DFT results

- gaseous ScEt2(OH)⁺, doublet, cation of: diethyl(hydroxo)scandium: ωB97X-D3(BJ) distance from the Sc centre to the nearest ligand C atom 2.097 Å, longest Sc(center)–C(ligand) distance 2.510 Å, internuclear separation R(Sc–O) 1.817 Å, angle C-Sc-C 118 deg, smallest ∠(C–Sc–O) 115 deg, widest angle at scandium between Sc–C and Sc–O bonds 122 deg